{"formula": "WC", "sg": "P-6m2", "case": "Ni migration by the vacancy mechanism, on W's site, paired with a vacancy of W", "xc": "r2SCAN", "net Bader charge of the Ni atom in the transition state [e]": 0.49, "magnetic moment of Ni at the transition state [μB]": 0.0, "saddle-point relaxation volume [Å^3]": -1.8, "minimum Ni-C distance at the transition state [Å]": 2.16, "minimum Ni-W distance at the transition state [Å]": 2.73}
{"formula": "orthorhombic nickel monosilicide", "sg": "No. 62", "case": "MnP-type structure, axes b < a < c", "xc": "r2SCAN", "Bader charge of Ni (on the site beside 6 Si and 4 Ni) [e]": -0.56, "Bader charge of Si (on the site beside 6 Ni and 2 Si) [e]": 0.56}
{"formula": "clean (110)-oriented NiAl surface", "case": "surface Ni atom (bonded to H, 6 Al and 4 Ni, and to Si of the adsorbate; 0.1 Å above the adsorbate-free surface's top heavy atom; one of 2 alike) beside intact adsorbed SiH2Cl2, coverage 1.08 per nm²", "xc": "r2SCAN on r2SCAN+rVV10 geometries", "remark": "partly dissociated, with a bond stretched by over 18%", "ground-state q_Bader(Ni) [e]": -1.34, "Ni Bader charge (core-hole state, incl. hole charge) [e]": -0.57}
{"formula": "cubic titanium nitride", "sg": "No. 225", "case": "interstitial nickel", "xc": "r2SCAN", "Ni Bader charge [e]": 0.33, "μ(Ni) [μB]": 0.0, "trace of the relaxation volume tensor [Å^3]": 15.6, "shortest Ni-N interatomic distance [Å]": 1.92, "shortest Ni-Ti interatomic distance [Å]": 2.16}
{"formula": "TiC", "sg": "Fm-3m", "case": "interstitial Ni", "xc": "r2SCAN", "Ni Bader charge [e]": 0.08, "μ(Ni) [μB]": 0.0, "trace of the relaxation volume tensor [Å^3]": 16.3, "shortest Ni-C interatomic distance [Å]": 1.92, "shortest Ni-Ti interatomic distance [Å]": 2.16}
{"formula": "trigonal tantalum hemicarbide", "sg": "No. 164", "case": "nickel diffusion by exchange with a vacancy, on Ta's site, paired with a vacancy of Ta", "xc": "r2SCAN", "net Bader charge of the Ni atom in the transition state [e]": -0.03, "magnetic moment of Ni at the transition state [μB]": 0.0, "saddle-point relaxation volume [Å^3]": -4.7, "minimum Ni-C distance at the transition state [Å]": 2.03, "minimum Ni-Ta distance at the transition state [Å]": 2.53}
{"formula": "ZrN", "sg": "Fm-3m", "case": "Ni on N's site", "xc": "r2SCAN", "Ni Bader charge [e]": -1.82, "μ(Ni) [μB]": 0.0, "trace of the relaxation volume tensor [Å^3]": 9.9, "shortest Ni-Zr interatomic distance [Å]": 2.39}
{"formula": "one Ni atom on free-standing monolayer 1H-WSe2 with two neighbouring empty Se columns", "case": "where it lands", "xc": "r2SCAN+rVV10", "net Bader charge of Ni [e]": -0.09, "μ_Ni (Hirshfeld) [μB]": 0.00, "total spin moment of the cell [μB]": 0, "nearest-neighbour Ni–W distance [Å]": 2.39}
{"formula": "one Ni atom on a free-standing pristine MoTe2 monolayer with the trigonal prismatic 1H structure", "case": "where it lands", "xc": "r2SCAN+rVV10", "net Bader charge of Ni [e]": -0.23, "μ_Ni (Hirshfeld) [μB]": 0.00, "total spin moment of the cell [μB]": 0, "nearest-neighbour Ni–Mo distance [Å]": 2.37, "nearest-neighbour Ni–Te distance [Å]": 2.47}
{"formula": "one nickel atom on a free-standing graphene sheet with a single carbon vacancy", "case": "where it lands", "xc": "r2SCAN+rVV10", "net Bader charge of Ni [e]": 0.56, "μ_Ni (Hirshfeld) [μB]": 0.00, "total spin moment of the cell [μB]": 0, "nearest-neighbour Ni–C distance [Å]": 1.77}
{"formula": "single Ni atom on freestanding 1H-phase MoSe2 monolayer with two Se vacancies on opposite faces at nearest sites", "case": "where it lands", "xc": "r2SCAN+rVV10", "net Bader charge of Ni [e]": -0.03, "μ_Ni (Hirshfeld) [μB]": 0.00, "total spin moment of the cell [μB]": 0, "nearest-neighbour Ni–Mo distance [Å]": 2.46}
{"formula": "Ni adatom on free-standing 1L 1H-WS2 with a V_W + 3V_S defect complex of adjacent sites, cut from the upper face", "case": "where it lands from below", "xc": "r2SCAN+rVV10", "net Bader charge of Ni [e]": 0.28, "μ_Ni (Hirshfeld) [μB]": 0.26, "total spin moment of the cell [μB]": 2, "nearest-neighbour Ni–S distance [Å]": 2.14, "nearest-neighbour Ni–W distance [Å]": 2.71}
{"formula": "tetragonal molybdenum disilicide", "sg": "No. 139", "case": "interstitial nickel (Ni_i) diffusion", "xc": "r2SCAN", "Bader charge of Ni in the lowest-energy configuration [e]": -2.28, "local magnetic moment on Ni in the most stable configuration [μB]": 0.0, "ground-state relaxation volume [Å^3]": 16.0, "shortest Ni–Si interatomic distance in the most stable configuration [Å]": 2.05, "shortest Ni–Mo interatomic distance in the most stable configuration [Å]": 2.59}
{"formula": "W2C", "sg": "P-31m", "case": "interstitial Ni", "xc": "r2SCAN", "Ni Bader charge [e]": -0.34, "μ(Ni) [μB]": 0.0, "trace of the relaxation volume tensor [Å^3]": 9.1, "shortest Ni-C interatomic distance [Å]": 2.10, "shortest Ni-W interatomic distance [Å]": 2.41}
{"formula": "TaN", "sg": "P-6m2", "case": "Ni migration by the interstitial mechanism", "xc": "r2SCAN", "Bader charge of Ni in the lowest-energy configuration [e]": -0.38, "local magnetic moment on Ni in the most stable configuration [μB]": 0.0, "ground-state relaxation volume [Å^3]": 13.1, "shortest Ni–N interatomic distance in the most stable configuration [Å]": 1.85, "shortest Ni–Ta interatomic distance in the most stable configuration [Å]": 2.34}
{"formula": "single interstitial Ni atom in a-Si3N4", "case": "charge -1, mean over cells' lowest sites", "xc": "r2SCAN", "remark": "a learned potential made the glass; the guest binds to a flaw of the glass in some cells; charge or spin leaves the guest in some cells", "net Bader charge of Ni [e]": 0.11, "total spin moment of the cell [μB]": 1}
{"formula": "cubic copper", "sg": "No. 225", "case": "nickel diffusion by exchange with a vacancy, on Cu's site, paired with a vacancy of Cu", "xc": "r2SCAN", "Bader charge of Ni in the lowest-energy configuration [e]": -0.08, "local magnetic moment on Ni in the most stable configuration [μB]": 0.0, "ground-state relaxation volume [Å^3]": -4.9, "shortest Ni–Cu interatomic distance in the most stable configuration [Å]": 2.51}
{"formula": "one Ni atom on a free-standing pristine NbS2 monolayer with the trigonal prismatic 1H structure", "case": "where it lands", "xc": "rev-vdW-DF2", "net Bader charge of Ni [e]": 0.26, "μ_Ni (Hirshfeld) [μB]": 0.00, "total spin moment of the cell [μB]": 0, "nearest-neighbour Ni–S distance [Å]": 2.11, "nearest-neighbour Ni–Nb distance [Å]": 2.74}
{"formula": "an extra Ni atom in hydrogenated amorphous silicon carbonitride (SiCN:H) with 39% H", "case": "charge 0, mean over cells", "xc": "r2SCAN", "remark": "the glass is a bond-switching model", "Bader charge of Ni in the initial state of the migration [e]": -0.09, "net spin moment at the start of migration [μB]": 0, "nearest-neighbor distance of Ni in the initial state of migration [Å]": 1.68, "network deformation energy of the glass in the initial configuration of the diffusion hop [eV]": 2.06}
{"formula": "Mo", "sg": "Im-3m", "case": "Ni on Mo's site at the top of the slip by 1/2[11-1] on (112)", "xc": "r2SCAN", "Q_Bader(Ni), site nearest the fault plane [e]": -0.58, "nearest-neighbour distance of Ni at the site closest to the fault plane [Å]": 2.543, "Bader charge on Ni in the bulk-like region far from the fault [e]": -0.46, "nearest-neighbor distance of Ni far from the fault [Å]": 2.732, "relaxation volume far from the fault [Å^3]": -4.1}
{"formula": "gaseous bis(1-dimethylamino-2-propoxo)nickel (Ni(dmap)2)", "case": "Ni atom (bonded to 2 O and 2 N), isolated molecule", "xc": "r2SCAN on r2SCAN+rVV10 geometries", "ground-state q_Bader(Ni) [e]": 0.88, "Ni Bader charge (core-hole state, incl. hole charge) [e]": 1.00}